PBEsol predicts that the band of the C-C stretch of CH3 bonded to C (mixed with the N-C stretch of CH2 bonded to C and N; the lower in wavenumber of 2 such; one mode per cell) at the reacting site after the step (O)2Hf(NEtMe)2* + H2O → (O)2Hf(NEtMe)(OH)* + HNEtMe (earlier: Hf(NEtMe)4 binds at O-H and loses NEtMe as HNEtMe, then the grafted group loses NEtMe as HNEtMe to another O-H) on a-SiO2 terminated by OH at an areal density of 4.1 nm⁻² (supercell cross-section 1.5 nm²) (remark: such values missed their lab check in r2SCAN+rVV10; one small patch, and a learned potential made the glass; the product may have lower forms) has a harmonic normal-mode frequency of 880 cm⁻¹.